1. RuNiAl2 (space group Cmmm), P4/mmm order with 67% unlike pairs: GGA-PBEsol computed band gap 0.00 eV